Calculated properties

Task: estimate the BLYP result for Zr2SiGeO8 (I-4m2).
Answer: atomic volume 12.1 Å^3/atom